First-principles data

DFT (PBEsol) run on VCr2 (space group I4/mmm), (001) surface, 12.9 Å film finished: net magnetic moment μ = 0.42 Bohr magnetons per atom
r2SCAN meta-GGA run on Nb8Pd (space group Fmmm) finished: N(E) within ~0.2 eV of E_F = 0.920 states/eV per atom
MGGAC run on Ti2Ta2NbRu5 (space group P4/mmm), (101) face, 12.0 Å thick film finished: N(E) within ~0.2 eV of E_F = 0.656 states/eV per atom
r2SCAN+D3(BJ) run on CaMg3Zn (space group P2_1/m), (010) face, 8.5 Å thick film (remark: doubtful: it includes the strain energy of another functional's geometry) finished: surface energy γ = 0.90 J m⁻²
r2SCAN meta-GGA run on Y6P2As3Sb (space group C2/m) finished: average nearest-neighbor distance around Y (CN = 6) = 2.923 Å
DFT-LDA run on Ti3AgS6 (space group P-31c) finished: N(E) within ~0.4 eV of E_F = 0.475 states/eV per atom
HSE06 hybrid DFT run on Ga3Al3Sb2PAs3 (space group Cm), (010) face, 18.4 Å thick film finished: calculated band-gap energy = 1.34 eV
GW (G0W0@r2SCAN) run on CsRbTl2I4 (space group P2/m), lead incorporated on the thallium sublattice (site 1 of 2), 1/8 substitution finished: calculated energy separation between the highest filled and lowest empty states = 2.230 eV
HSE06 hybrid DFT run on Li2ReI6 (space group P-31m) (remark: not the ground state) finished: calculated band-gap energy = 2.17 eV
r2SCAN meta-GGA run on Au4AgSn (space group C2/m) finished: mean atomic volume = 18.4 Å³/atom
rev-vdW-DF2 run on YTi2Pd9 (space group P4/mmm) finished: N(E) within ~0.4 eV of E_F = 0.356 states/eV per atom
r2SCAN meta-GGA run on Sr2Rh4BiSb3 (space group C222), neutral strontium monovacancy, 30-atom supercell finished: average nearest-neighbor outward relaxation at the defect site = -0.013 Å, maximum atomic displacement in the host lattice = 0.105 Å
r2SCAN+SOC run on HfCuZn (space group P-6m2), neutral antisite zinc on the copper sublattice, 36-atom cell, μ_i = μ_i(pure element) (remark: doubtful: it includes the strain energy of another functional's geometry) finished: ΔE_f = -0.20 eV
r2SCAN meta-GGA run on Sc3PTe (space group P2_1/m), (010) face, 5.8 Å thick film finished: calculated band-gap energy = 0.00 eV
r2SCAN+D3(BJ)-ATM run on Magnéli phase Ti6O11 (space group P-1) finished: N(E) within ~0.4 eV of E_F = 0.422 states/eV per atom, spin polarisation in the vicinity of the Fermi level = 53.04 %, maximum local spin moment = 0.387 Bohr magnetons
HSE06 hybrid DFT run on Mo6Ni7 (space group R-3m), (10-11) surface, 12.1 Å film (remark: doubtful: it includes the strain energy of another functional's geometry) finished: surface energy γ = 2.87 J m⁻²
TASK run on Mg2MnCl6, 2D sheet finished: maximum local spin moment = 4.635 Bohr magnetons
r2SCAN+rVV10 run on Cs3AgF4 (space group Immm) finished: ΔH_f = -2.47 eV/atom
HISS run on Ba2ZnSn (space group P2_1/m), (010) face, 14.4 Å thick film finished: calculated minimum direct band gap = 0.180 eV
DFT (PBEsol) run on Sc2Ni2Si (space group Immm) (remark: without LO-TO splitting) finished: top zone-centre optical mode = 389 1/cm
r2SCAN+rVV10+SOC run on MgHg2S3 (space group Cmc2_1), (100) face, 12.3 Å thick film (remark: doubtful: it includes the strain energy of another functional's geometry) finished: surface energy γ = 0.34 J m⁻²
mBEEF run on Mg2CdZnSe4 (space group P3m1), (11-20) face, 10.4 Å thick film finished: calculated band-gap energy = 2.62 eV
DFT (PBEsol) run on MnFe4PtNi2 (space group Cm) finished: polycrystalline longitudinal elastic wave velocity v_l = 5.031 km/s, transverse wave speed c_T in a polycrystalline solid = 2.375 km/s, θ_D from elastic constants = 348.7 K
HSEsol run on BeZn3Te4 (space group P3m1), boron incorporated on the beryllium sublattice, 1/4 substitution finished: calculated largest gap near E_F = 0.658 eV, calculated energy separation between the highest filled and lowest empty states = 0.000 eV
HSE06 hybrid DFT run on HfTiRh6 (space group P4/mmm), neutral antisite titanium on the hafnium sublattice, 32-atom supercell finished: N(E) within ~0.4 eV of E_F = 0.584 states/eV per atom
vdW-DF-cx run on Zr3CoGe2 (space group Pnma), (100) surface, 10.6 Å film finished: N(E) within ~0.2 eV of E_F = 0.743 states/eV per atom
optPBE-vdW run on Zr3MoHf2Ta2C4N4 (space group C2/m) (remark: doubtful: it includes the strain energy of another functional's geometry) finished: ΔH_f = -1.20 eV/atom
DFT (PBEsol) run on Ti3NiPt3Bi4 (space group Cm) finished: mixing enthalpy with respect to I-42m Ti3Pt4Bi4 and I-42m Ti3Ni4Bi4 = 5.989 meV per atom
optPBE-vdW run on La3As2S (space group P-3m1) finished: N(E) within ~0.2 eV of E_F = 0.357 states/eV per atom
PBEsol+DMFT run on A15 Cr3Rh, zirconium incorporated on the chromium sublattice, 1/24 substitution finished: maximum dynamically screened moment of a d shell in the paramagnetic state = 0.632 Bohr magnetons, max. instantaneous d moment = 2.143 Bohr magnetons
DFT-LDA run on L12 Pt3Sn (space group Pm-3m), (311) surface, 7.2 Å film finished: calculated band-gap energy = 0.00 eV
DFT (PBEsol) run on CrPdAs (space group P-62m), (10-10) face, 22.4 Å thick film finished: work function φ = 4.59 eV